First-principles data

1. electron-impact ion-pair formation from gas-phase InHBr₂ giving InHBr⁺ and Br⁻: PBE0-D3(BJ)//ωB97X-D3(BJ) (remark: not checked against measurements) thermochemical threshold at 0 K 7.38 eV
2. the gas-phase dissociative electron attachment e⁻ + MoCl(OEt) → Mo(OEt)⁻ + Cl: r2SCAN-D4//ωB97X-D3(BJ) (remark: not checked against measurements) thermochemical threshold at 0 K 3.84 eV
3. WBr⁺ + Cl + 2e⁻ channel in electron ionization of gaseous WClBr: r2SCAN-D4//ωB97X-D3(BJ) (remark: not checked against measurements; a ground state's spin is unsure) thermochemical threshold at 0 K 12.40 eV
4. gas-phase dissociative electron attachment e⁻ + AlCl2(NHMe) → AlCl2⁻ + NHMe: r2SCAN-D4//ωB97X-D3(BJ) (remark: not checked against measurements) thermochemical threshold at 0 K 1.88 eV
5. gas-phase dissociative ionization e⁻ + SnF4(SMe2) → SnF4⁺ + Me2S + 2 e⁻: ωB97M-V//ωB97X-D3(BJ) (remark: not checked against measurements) thermochemical threshold at 0 K 15.01 eV
6. SiCl₂(NH₃)⁺ + Cl + 2e⁻ channel in electron ionization of gaseous SiCl₃(NH₃): B2GP-PLYP-D3(BJ)//ωB97X-D3(BJ) (remark: not checked against measurements) thermochemical threshold at 0 K 9.95 eV
7. gas-phase dissociative electron attachment e⁻ + i-C3F7CN → (CF3)2CCN⁻ + F, parent molecule: heptafluoroisobutyronitrile: B2GP-PLYP-D3(BJ)//ωB97X-D3(BJ) (remark: not checked against measurements) thermochemical threshold at 0 K 0.46 eV
8. electron-impact ion-pair formation from gas-phase AlF₂ giving AlF⁺ and F⁻: ωB97M-V//ωB97X-D3(BJ) (remark: not checked against measurements) thermochemical threshold at 0 K 10.73 eV
9. the gas-phase dissociative electron attachment e⁻ + IMe → C5H7N2⁻ (SMILES [CH2]n1[c-][n+](C)cc1) + H, parent molecule: 1,3-dimethylimidazol-2-ylidene: PBE0-D3(BJ)//ωB97X-D3(BJ) (remark: not checked against measurements) thermochemical threshold at 0 K 3.72 eV
10. gas-phase dissociative electron attachment e⁻ + InMe(nBu) → InMe + nBu⁻: CCSD(T)//ωB97X-D3(BJ) (remark: not checked against measurements) thermochemical threshold at 0 K 0.88 eV
11. the gas-phase dissociative ionization e⁻ + CH2F2 → CH2F + F⁺ + 2 e⁻: PBE0-D3(BJ)//ωB97X-D3(BJ) thermochemical threshold at 0 K 22.40 eV
12. gas-phase dissociative electron attachment e⁻ + ZrMeCl → ZrCl + CH3⁻: CCSD(T)//ωB97X-D3(BJ) (remark: not checked against measurements; a ground state's spin is unsure) thermochemical threshold at 0 K 3.12 eV
13. dissociative electron capture by Fe(OAc)₂ in the gas phase giving Fe(OAc) + OAc⁻: ωB97M-V//ωB97X-D3(BJ) (remark: not checked against measurements; a ground state's spin is unsure) thermochemical threshold at 0 K 1.85 eV
14. gas-phase dissociative electron attachment e⁻ + dmae → CH2NMe2⁻ + HCHO, parent molecule: 2-dimethylaminoethoxyl radical: ωB97M-V//ωB97X-D3(BJ) (remark: not checked against measurements) thermochemical threshold at 0 K 0.51 eV
15. F atom elimination from ClO₂F upon gas-phase electron capture to leave the ClO₂⁻ anion: r2SCAN-D4//ωB97X-D3(BJ) (remark: not checked against measurements) thermochemical threshold at 0 K 0.39 eV
16. dissociative ionization of gaseous Ru(CO)₄(PH₃) by electron impact to give Ru(CO)₄ + PH₃⁺ + 2 e⁻: PBE0-D3(BJ)//ωB97X-D3(BJ) (remark: not checked against measurements) thermochemical threshold at 0 K 11.01 eV
17. reaction GeF(NH₂)₃(g) + e⁻ → Ge(NH₂)₃(g) + F⁻(g): ωB97M-V//ωB97X-D3(BJ) (remark: not checked against measurements) thermochemical threshold at 0 K 2.27 eV
18. gas-phase dissociative electron attachment e⁻ + BF3(OMe2) → BF3⁻ + Me2O: CCSD(T)//ωB97X-D3(BJ) (remark: not checked against measurements) thermochemical threshold at 0 K 1.25 eV
19. gas-phase dissociative ionization e⁻ + InMe2(OSiMe3) → InMe2⁺ + OSiMe3 + 2 e⁻: ωB97M-V//ωB97X-D3(BJ) (remark: not checked against measurements) thermochemical threshold at 0 K 10.03 eV
20. the gas-phase dissociative electron attachment e⁻ + Si(CF3)Cl → Si(CF3)⁻ + Cl: PBE0-D3(BJ)//ωB97X-D3(BJ) (remark: not checked against measurements) thermochemical threshold at 0 K 2.49 eV
21. the gas-phase ion-pair formation e⁻ + SiH2ClBr → SiH2Cl⁺ + Br⁻ + e⁻: r2SCAN-D4//ωB97X-D3(BJ) (remark: not checked against measurements) thermochemical threshold at 0 K 8.62 eV
22. reaction HfHCl(g) + e⁻ → HfCl(g) + H⁻(g): B2GP-PLYP-D3(BJ)//ωB97X-D3(BJ) (remark: not checked against measurements; spin-contaminated) thermochemical threshold at 0 K 2.27 eV
23. gas-phase ion-pair formation e⁻ + n-C5H12 → CH3CH2CH2CH2CH2⁺ (rearranged) + H⁻ + e⁻, parent molecule: pentane: B2GP-PLYP-D3(BJ)//ωB97X-D3(BJ) (remark: not checked against measurements) thermochemical threshold at 0 K 10.61 eV
24. CH₃CFCH₃⁺ + F + 2e⁻ channel in electron ionization of gaseous CH₃CF₂CH₃, parent molecule: 2,2-difluoropropane: r2SCAN-D4//ωB97X-D3(BJ) thermochemical threshold at 0 K 12.16 eV